First-principles data

According to r²SCAN+rVV10, the reaction HfCp2Me2 → Hf(C5H5)2Me* + Me* (HfCp2Me2 = bis(cyclopentadienyl)dimethylhafnium) at a full inhibitor layer of butanethiol (bound by BuSH → C4H9S* + ½ H2; 6.1 per nm²), less one molecule per cell, on bare Cu(111) surface (1.48 nm² supercell) (remark: not checked against measurements; from a constrained structure, not a true saddle) has a transition-state energy (relative to the separated reactants) of 3.19 eV, an activation barrier (from the adsorbed state) of 3.82 eV and a shift of the transition-state energy by the inhibitor (inhibited less uninhibited surface, each at its best site) of 3.55 eV.
According to r²SCAN+rVV10, the reaction [C7H5O2]* + Hf(NMe2)4 → NMe2* + [C7H5O2]Hf(NMe2)3 (Hf(NMe2)4 = tetrakis(dimethylamido)hafnium) at a full inhibitor layer of benzoic acid (bound by PhCOOH + NH2* → C7H5O2* + NH3; 4.3 per nm²) on amorphous Si3N4 film surface with NH2 and NH site densities of 4.3 and 4.3 nm⁻², respectively (1.16 nm² supercell) (remark: not checked against measurements; from a constrained structure, not a true saddle; its edge-sharing tetrahedra may be unusually reactive; one patch of a glass that a learned potential made; the slab has a lower form) has a transition-state energy (relative to the separated reactants) of 8.86 eV and an activation barrier (from the adsorbed state) of 9.62 eV.
According to rev-vdW-DF2//r²SCAN+rVV10, the reaction [C2H4S2]H* + Hf(NMe2)4 → [C2H4S2]Hf(NMe2)3* + HNMe2 (Hf(NMe2)4 = tetrakis(dimethylamido)hafnium) at a full inhibitor layer of 1,2-ethanedithiol (bound by ethanedithiol + OH* → C2H5S2* + H2O; 3.3 per nm²) on amorphous HfO2 surface with an OH density of 6.7 nm⁻² (1.19 nm² supercell) (remark: not checked against measurements; one patch of a glass that a learned potential made) has a transition-state energy (relative to the separated reactants) of -0.45 eV, an activation barrier (from the adsorbed state) of 0.24 eV, a reaction energy (from the separated reactants to the adsorbed products) of -1.50 eV and a reaction energy (from the separated reactants to the separated products) of -0.77 eV.
At the optB88-vdW//r²SCAN+rVV10 level, the reaction [C4H9S]* + Si2Cl6 → Cl* + [C4H9S]Si(SiCl3)Cl2 at a full inhibitor layer of butanethiol (bound by BuSH → C4H9S* + ½ H2; 6.1 per nm²), less one molecule per cell, on bare W(110) surface (1.48 nm² supercell) (remark: not checked against measurements; from a constrained structure, not a true saddle; the reference layer relaxed to a lower form; the top may be a constrained point on the way into the layer) shows a transition-state energy (relative to the separated reactants) of 1.14 eV.